Calculated properties

Q: What does DFT-PBEsol give for AgCu₃Ni₂Sn₂ (Amm2)?
A: The average volume per atom is 14.0 A^3/atom.

Task: estimate the DFT-PBEsol result for ZrTiC₂ (R-3m).
Answer: average volume per atom 11.3 A^3/atom

Task: estimate the PET-OMat-S (machine-learned potential) result for TiCoSi (P-62m) (-1.5% uniaxial strain along [0001]).
Answer: average volume per atom 12.9 A^3/atom

Task: estimate the DFT-PBEsol result for Ta2MoCN2 (P-6m2).
Answer: average volume per atom 10.6 A^3/atom

Task: estimate the DFT-r2SCAN result for Al3NAs2 (I-4m2).
Answer: average volume per atom 17.7 A^3/atom

Q: What does PBE+D3(BJ) give for NbMoO4 (Cm)?
A: The average volume per atom is 11.8 A^3/atom.

Q: What does PET-OMat-S+D3(BJ) (machine-learned potential) give for Al₃PAs₂ (P6₃mc)?
A: The average volume per atom is 21.9 A^3/atom.

Task: estimate the GFN1-xTB (tight binding) result for SiGe (P3m1).
Answer: average volume per atom 23.1 A^3/atom